Computed values

When indium monotelluride (InTe) in P6₃/mmc, No. 194 is calculated with r²SCAN+rVV10, the layer electron affinity is 3.73 eV, the layer thickness between outermost nuclei is 5.55 Å, the layer strain when freed is -0.2 %, the layer spacing in the crystal is 8.94 Å and the shortest contact between layers is 4.21 Å. We ran r²SCAN+rVV10 on FI₂U in R3m, No. 160 and found that its layer electron affinity is 3.74 eV, its layer net moment is 3 μB per formula unit, its layer thickness between outermost nuclei is 4.40 Å, its layer spacing in the crystal is 7.82 Å and its shortest contact between layers is 4.21 Å.